Simulation summary

interstitial H near the interface of amorphous HfO2 on amorphous Al2O3, 1.0 Å into the amorphous Al2O3 from interface 1, bonded to 1 O at charge +1, bonded to 1 Al + 1 Hf at charge -1 | DFT-HSE06 (remark: one site in one model; this method missed its lab check) | +1/-1 trap level above the valence band edge of amorphous HfO2: 3.73 eV | E_c − E(+1/-1), amorphous HfO2: 1.82 eV | +1/-1 trap level above the valence band edge of amorphous Al2O3: 3.85 eV | E_c − E(+1/-1), amorphous Al2O3: 1.59 eV
oxygen-vacancy–hydrogen complex near the amorphous HfO2/amorphous SiO2 interface (model no. 2), 1.0 Å from interface 1 on the amorphous HfO2 side | DFT-r2SCAN (remark: one site in one model; a metastable level in HSE06; the passivant doesn't stay bonded at the defect; a nearby site is lower; a lower state of another sort isn't counted; its depth differs with its charge; the same calculation in HSE06 missed its lab check) | +3/+2 trap level above the valence band edge of amorphous HfO2: 3.08 eV
interstitial H near the interface of HfO2 on In-terminated InAs(001), 4.7 Å into the amorphous HfO2 from interface 2, the lower cation-terminated (001) face of InAs against HfO2, bonded to 1 O at charge +1, bonded to 2 Hf at charge -1 | DFT-HSE06 (remark: one site in one model; one charge is only metastable; this method missed its lab check) | +1/-1 trap level above the valence band edge of amorphous HfO2: 3.56 eV | E_c − E(+1/-1), amorphous HfO2: 2.00 eV | Fermi level position above the InAs VBM where the stable charge state changes between 0 and -1: -0.47 eV | thermodynamic transition level (0/-1), energy below the conduction band edge of InAs: 0.71 eV | 0/-1 trap level above the valence band edge of amorphous HfO2: 1.89 eV | E_c − E(0/-1), amorphous HfO2: 3.66 eV
extra H atom at an interstitial site near the amorphous HfO2/amorphous In2O3 interface, host a-In2O3, depth from interface 1: 0.6 Å, bonded neighbors: 1 O at q = +1, 2 Hf and 1 In at q = -1 | DFT-HSE06 (remark: one site in one model; one charge is only metastable; its depth differs with its charge; this method missed its lab check) | +1/-1 trap level above the valence band edge of amorphous HfO2: 3.56 eV | E_c − E(+1/-1), amorphous HfO2: 2.00 eV